- pristine (100) surface of TiN, WF6 adsorbed on a full inhibitor layer of bis(dimethylamino)dimethylsilane (bound by SiMe2(NMe2)2 → SiC4H12N* + C2H6N*; 1.1 per nm²), less one molecule per cell,, in-plane cell area 1.78 nm²: r²SCAN+rVV10 (remark: its electronic state is in doubt) minimum interatomic distance between F of the adsorbed molecule and Ti of the substrate surface 2.04 Å, minimum interatomic distance between W of the adsorbed molecule and N of the substrate surface 2.08 Å, W height of the precursor above the pristine layer's top heavy atom -0.9 Å, Bader charge of the adsorbate -1.56 e